First-principles data

α-tungsten | DFT (r2SCAN) | bulk modulus: 322 GPa; vs measured: bulk modulus 310 GPa (bcc, 298 K)
CsCl-type thallium chloride | r²SCAN+D4 | static permittivity: 54; vs measured: static permittivity 31.9 (table mostly at 300 K)
triclinic K2Mn(SO4)2·2H2O (P-1, #2) | rev-vdW-DF2 | energy of formation: -1.5 eV/atom; vs measured: K2Mn(SO4)2(H2O)2 (phase not stated): formation enthalpy -743.7 kcal/mol (298 K)
tetragonal NdVO4 (neodymium vanadate) (I41/amd, #141) | hybrid DFT (HSE06) (remark: 4f levels left out) | calculated least direct gap: 4.61 eV; vs measured: optical gap 3.72 eV (zircon, single crystal, 298 K, UV-vis absorption)